Simulation summary

HSE06 gives MnZnO2 (No. 141) a largest site-resolved magnetic moment of 4.24 Bohr magnetons, a magnetisation μ_0M of 0.00 T and an E(lowest non-FM order) − E(FM) of -56 meV per magnetic atom. r²SCAN gives the (011) surface plane of Al6ZnOs4Si (No. 4) (remark: may be polar) an E_surf of 2.18 J m⁻². r²SCAN gives Al2Ca4Sb2Se3 (No. 166) a V/N of 27.2 Å³ per atom. r2SCAN+rVV10 gives Na2ZnTiSe4 (I-42m) a net spin moment of 0.00 Bohr magnetons per atom. HSE06 predicts that Mg3FeGeO6 (C2) has a calculated energy band gap of 3.05 eV. HSE06 predicts that LuLaS3 (No. 62) has a calculated energy band gap of 3.34 eV. r2SCAN, against HSE06's band edges predicts that hydrogen in an interstitial position in InZn2AgTe4 (No. 121) has a donor level below the CBM of 0.50 eV, a defect acceptor level above the valence band edge of 0.97 eV, a deepest defect energy level (above the VBM or below the CBM, whichever is closer) of 0.50 eV and a formation energy of interstitial H⁺ with the Fermi level at the valence band maximum of 1.08 eV. r²SCAN predicts that the (010) surface of Sc5Pt2In4 (Pbam) has a workfunction of 3.82 eV.